## tetragonal Sr2Ca3Bi2O2 (P-4m2)
PBEsol results
bulk modulus: 50 GPa

## orthorhombic Zr3GeO8 (Fmm2), point defect P_O (3-fold site), 1 in 16
r2SCAN results
substitution energy: 8.16 eV

## Mn2AlSi (P4/mmm)
PBEsol results
density of states within about 0.2 eV of the Fermi level: 0.956 states/eV per atom
mean Fermi velocity: 2.682 10⁵ m/s
spin polarisation near the Fermi level: -75.47 %
shear modulus (Hill average): 78.67 GPa
Young's modulus (Hill average): 208.3 GPa
elastic constant C11: 252.6 GPa

## Sc2Pt2In (P4/mbm)
PET-OMat-S (machine-learned potential) results
lowest optical phonon at the zone centre (negative if imaginary): -42.96 cm⁻¹

## triclinic Ba2Ag2Se3 (P-1), point defect Ni_Ag (site 2 of 2), 1 in 8
PBEsol results
net spin moment of the cell: 1 μB
largest spin moment on one atom: 0.752 μB

## YPd3Au4 (I4/mmm), (100) surface, 8.1 Å film
HSE12 results
remark: doubtful
density of states within about 0.2 eV of the Fermi level: 0.233 states/eV per atom

## tetragonal ordered Cd0.25Zn0.75O (I-42m), (100) surface plane, 11.7 Å film
PBEsol results
surface energy: 1.88 J/m2

## tetragonal TaRuRhGa (I-4m2)
optB88-vdW results
density of states within about 0.4 eV of the Fermi level: 0.332 states/eV per atom